Simulation summary

NH<sub>2</sub>- and NH-covered beta-phase Si<sub>3</sub>N<sub>4</sub>(0001) (6.0 and 6.0 per nm², respectively), surface N atom (bonded to H and Si, and to Hf of the adsorbate; accepting an H bond from N; 0.1 Å above the adsorbate-free surface's top heavy atom) beside the adsorbed product of the step N-H* + Hf(NEtMe)4 → N-Hf(NEtMe)3* + HNEtMe, at a coverage of 0.67/nm²; r2SCAN ΔSCF on r2SCAN+rVV10 geometries (remark: its lab check passed, but had no case like this; the product may have lower forms); N 1s XPS binding energy referred to the vacuum level of the surface before adsorption and calibrated to a single measured peak 400.27 eV; N 1s BE shift from the substrate signal -0.15 eV; initial-state contribution to the substrate-referenced nitrogen 1s binding-energy shift -0.18 eV; N 1s final-state shift vs. the substrate line 0.03 eV
α-cristobalite SiO<sub>2</sub> (101) with silanol number α<sub>OH</sub> = 4.9 nm⁻² (single silanols), N atom (in C4H13HfN2O; bonded to 2 C and Hf; one of 2 alike) of the adsorbed product of the step O-Hf(C5H5)(NMe2)2* + H2O → O-Hf(NMe2)2(OH)* + CpH (earlier: HfCp(NMe2)3 binds at O-H and loses NMe2 as HNMe2), at a coverage of 0.61/nm²; HSE06 ΔSCF on r2SCAN+rVV10 geometries (remark: its lab check passed, but had no case like this; the product may have lower forms); N 1s XPS binding energy referred to the vacuum level of the surface before adsorption and calibrated to a single measured peak 403.61 eV